First-principles data

1. C8H16Cl2CuHg2N8 [P-1]: r²SCAN+rVV10 elastic constant (C11) 31.2 GPa, elastic constant (C12) 9.0 GPa, elastic constant (C13) 11.3 GPa, elastic constant (C22) 14.2 GPa, elastic constant (C23) 15.5 GPa, elastic constant (C33) 32.2 GPa